With optB88-vdW//rev-vdW-DF2, we obtain for the HCl* → Cl* + H* step on Al-terminated Al₃Ta(110) carrying a preadsorbed chlorine density of 8.6 per nm² (1.4 nm² cell) (remark: the same calculation in rev-vdW-DF2 missed its lab check on clean surfaces' barriers; the layer has a lower arrangement that the search missed; the surface itself rearranges; may include a further rebuilding of the surface) an energy of the transition state relative to the gas-phase reactant of 0.50 eV and an energy of the transition state less that on the clean surface, both relative to the gas of 0.62 eV.